DFT results

According to EAM (force field), PtAu (P4/mmm, #123) (remark: doubtful: the cell and its end members may not have kept one structure) has an energy of mixing from Pt and Au in the Fm-3m structure of 47.12 meV/atom.
According to DFT-r2SCAN, the Ti6CoCu5 (001) surface (C2/m, #12) (d_slab = 6.3 Å) (remark: doubtful) has a work function of 4.06 eV.
At the DFT-PBEsol level, Th2NBiO (I-4m2, #119) shows a volume of 21.1 Å³/atom.
According to DFT-PBEsol, YMn2B2 (I4/mmm, #139) (remark: without LO-TO splitting) has a highest zone-center phonon of 569 cm-1.
At the DFT-PBEsol level, the (10-10) surface of ZnSnF6 (R-3) (6.0 Å film) shows a calculated smallest direct gap of 2.518 eV.
According to DFT-r2SCAN, a germanium-for-silicon substitution (GeSi) (next to 2 Pd, 4 Pt and 2 Si) in PtPdSi2 (Pmc21, #26) (dopant: Ge, 6.25%) has a lattice constant a of 3.556 Å, a lattice constant b of 6.043 Å, a lattice constant c of 5.598 Å, a mean distance from the doped site to its 8 nearest neighbours of 2.648 Å and a change in volume per atom of 0.583 %.
At the DFT-r2SCAN level, a selenium-for-tellurium substitution (SeTe) in Cu2NiZnTe4 (I-42m, #121) (sublattice concentration 1/16) shows a lattice constant a of 5.844 Å, a lattice constant c of 11.68 Å, a mean distance from the doped site to its 4 nearest neighbours of 2.377 Å and a change in volume per atom of -1.321 %.
At the DFT-PBEsol level, the SrTl (110) surface (Pm-3m, #221) (d_slab = 8.5 Å) shows a surface energy of 0.59 J/m2.
According to optPBE-vdW, Pt9Zn2In (P4/mmm, #123) has a density of states within about 0.4 eV of the Fermi level of 0.772 states/eV per atom.
At the DFT (LDA) level, the In5PAs3Sb (100) surface (Imm2, #44) (d_slab = 8.7 Å) (remark: doubtful: it includes the strain energy of another functional's geometry) shows a surface energy of 0.61 J/m2.
At the r2SCAN+rVV10 level, SrScCuTe3 (Cmcm, #63) shows a formation energy of -1.31 eV/atom.
According to DFT-r2SCAN, the (100) surface of LaAg4Al2 (I4/mmm) (7.0 Å film) has a surface energy of 1.10 J/m2.
At the DFT-r2SCAN level, a sodium-for-tin substitution (NaSn) in hexagonal Ti3Sn (sublattice concentration 1/6) shows a density of states within about 0.4 eV of the Fermi level of 1.075 states/eV per atom.
At the DFT-r2SCAN level, a neutral titanium monovacancy (VTi) in Ti6Rh7Al16 (Fm-3m, #225) (periodic cell with 29 atoms) shows a density of states within about 0.4 eV of the Fermi level of 0.568 states/eV per atom.
At the DFT-PBEsol level, the neutral titanium self-interstitial (Ti_i) in ZrTiSb2 (P21, #4) (periodic cell with 32 atoms) shows a density of states within about 0.4 eV of the Fermi level of 0.628 states/eV per atom.
According to DFT-PBEsol, a (001)-oriented film of ZrTa8Nb2 (~7 Å thick, indexed on the ordered crystal's axes, outermost Ta replaced by Hf) has a mean distance to the nearest neighbour of 2.800 Å, a height between the outermost atoms of 6.409 Å and a distance from a replaced site to the nearest atom of the rest of the film of 2.844 Å.